DFT-PBEsol run on SnPbGe2 [Pmn21], -2% biaxial strain in the (001) plane finished: density of states within about 0.2 eV of the Fermi level = 0.116 states/eV per atom, energy relative to the unstrained cell = 5.120 meV/atom, mean in-plane stress, positive in tension = -1.428 GPa
AM05 run on ordered Hf0.25Zr0.25Ti0.5Si2 [Cm], (001) biaxial strain, ε = +1% finished: density of states within about 0.4 eV of the Fermi level = 0.290 states/eV per atom
DFT-PBE run on Sc3B5N8 [C2] finished: mean distance from the Sc site to its first shell of neighbours = 2.097 Å
PET-OMAD-S (machine-learned potential) run on ZrSiC2 [R3m] finished: elastic constant C44 = 24.23 GPa, Poisson's ratio (Hill average) = 0.346, longitudinal speed of sound in a polycrystal = 7.199 km/s, transverse speed of sound in a polycrystal = 3.495 km/s, elastic Debye temperature = 494.5 K
DFT-PBEsol run on Sc2InGaO6 [R3], +3% uniaxial strain along [1-100] finished: mean electron mass = 0.42 m_e
PET-OMat-S (machine-learned potential) run on ordered PbGe0.5Si2.5 [Cm] finished: shear modulus (Hill average) = 28.79 GPa, Young's modulus (Hill average) = 74.04 GPa
DFT-PBE run on HfPtSe2Te2 [P2/m] finished: density of states within about 0.2 eV of the Fermi level = 0.210 states/eV per atom
DFT-PBEsol run on LaYAl2O6 [Imm2] (remark: without LO-TO splitting) finished: top optical phonon = 747 cm-1
GLLB-SC run on baddeleyite-type TiO2 (remark: doubtful) finished: hole mass (harmonic mean over directions) = 1.321 m_e; vs lab value: TiO2 (anatase, I41/amd): hole mass = 0.8 m_e (298 K)
DFT-PBE run on ordered Sn0.5Si0.5SSe, 2D form finished: mean distance to the nearest neighbour = 2.453 Å, height between the outermost atoms = 2.961 Å, lattice constant a = 3.587 Å, lattice constant b = 6.270 Å, mean distance from the Si site to its 6 nearest neighbours = 2.452 Å
RPBE run on TaAlN2 [P-6] finished: density of states within about 0.4 eV of the Fermi level = 0.200 states/eV per atom
WC run on KSrFe4As4 [C2/m] finished: density of states within about 0.2 eV of the Fermi level = 0.802 states/eV per atom